Simulation summary

Task: estimate the PBE0-D3(BJ)//ωB97X-D3(BJ) result for the reaction WOBr3(g) + e⁻ → WOBr2⁻(g) + Br(g) (remark: not checked against measurements).
Answer: thermochemical threshold energy at 0 K 1.33 eV

Task: estimate the ωB97M-V//ωB97X-D3(BJ) result for the gas-phase dissociative electron attachment e⁻ + SnCl(OEt) → SnCl⁻ + OEt (remark: not checked against measurements; a structure keeps a stray imaginary mode).
Answer: thermochemical threshold energy at 0 K 2.07 eV

Task: estimate the PBE0-D3(BJ)//ωB97X-D3(BJ) result for the reaction MoO2(OH)2(g) + e⁻ → MoO2(OH)(g) + OH⁻(g) (remark: not checked against measurements).
Answer: thermochemical threshold energy at 0 K 2.96 eV

Q: What does PBE0-D3(BJ)//ωB97X-D3(BJ) give for the gas-phase dissociative electron attachment e⁻ + GaCl2(OiPr) → GaCl2⁻ + OiPr (remark: not checked against measurements)?
A: The thermochemical threshold energy at 0 K is 0.55 eV.

Q: What does PBE0-D3(BJ)//ωB97X-D3(BJ) give for the gas-phase dissociative electron attachment e⁻ + SiMe3(NMe2) → SiMe3 + NMe2⁻ (remark: not checked against measurements)?
A: The thermochemical threshold energy at 0 K is 3.43 eV.

Q: What does r²SCAN-D4//ωB97X-D3(BJ) give for ion-pair production in the gas phase (e + AsH2I → AsH2⁺ + I⁻ + e) (remark: not checked against measurements)?
A: The thermochemical threshold energy at 0 K is 8.71 eV.

Task: estimate the r²SCAN-D4//ωB97X-D3(BJ) result for the reaction InCl3(NH3)(g) + e⁻ → InCl3(g) + NH3⁺(g) + 2e⁻ (remark: not checked against measurements).
Answer: thermochemical threshold energy at 0 K 11.18 eV

Task: estimate the CCSD(T)//ωB97X-D3(BJ) result for the gas-phase dissociative ionization e⁻ + Mg(iPr)Cl → Mg(iPr) + Cl⁺ + 2 e⁻ (remark: not checked against measurements).
Answer: thermochemical threshold energy at 0 K 17.76 eV

Task: estimate the B2GP-PLYP-D3(BJ)//ωB97X-D3(BJ) result for the capture of a free electron by vapor-phase Ni(CO)(N2) with dissociation to Ni(CO)⁻ + N2 (remark: not checked against measurements).
Answer: thermochemical threshold energy at 0 K 0.60 eV

Task: estimate the ωB97M-V//ωB97X-D3(BJ) result for the gas-phase dissociative ionization e⁻ + BMe(OH)2 → BMe(OH) + OH⁺ + 2 e⁻ (remark: not checked against measurements).
Answer: thermochemical threshold energy at 0 K 19.33 eV

Q: What does PBE0-D3(BJ)//ωB97X-D3(BJ) give for the gas-phase ion-pair formation e⁻ + Co(CO)(NO)(SMe2) → Co(CO)(SMe2)⁺ + NO⁻ + e⁻ (remark: not checked against measurements)?
A: The thermochemical threshold energy at 0 K is 7.48 eV.

Task: estimate the r²SCAN-D4//ωB97X-D3(BJ) result for the reaction RhOBr(g) + e⁻ → RhO⁻(g) + Br(g) (remark: not checked against measurements).
Answer: thermochemical threshold energy at 0 K 1.49 eV

Task: estimate the ωB97M-V//ωB97X-D3(BJ) result for the IrI2 + I⁻ channel of DEA to gaseous IrI3 (remark: not checked against measurements; a ground state's spin is unsure).
Answer: thermochemical threshold energy at 0 K -1.73 eV

Q: What does CCSD(T)//ωB97X-D3(BJ) give for the gas-phase dissociative electron attachment e⁻ + InMe(O2CH) → In(O2CH)⁻ + CH3 (remark: not checked against measurements)?
A: The thermochemical threshold energy at 0 K is 0.39 eV.

Task: estimate the PBE0-D3(BJ)//ωB97X-D3(BJ) result for the gas-phase dissociative electron attachment e⁻ + GeCl3Br → GeCl2Br + Cl⁻ (remark: not checked against measurements).
Answer: thermochemical threshold energy at 0 K 0.14 eV

Q: What does ωB97M-V//ωB97X-D3(BJ) give for the gas-phase DI process e⁻ + FeF(CO)4 → 2e⁻ + FeF(CO)3⁺ + CO (remark: not checked against measurements; far from the other functionals)?
A: The thermochemical threshold energy at 0 K is 7.93 eV.